ωB97M(2)//PBE0-D3(BJ) gives the gas-phase reaction [IrCl(PF3)2]2 → 2 IrCl(PF3)2 (remark: not checked against measurements) an enthalpy change of dissociation at 298 K of 251.3 kJ/mol.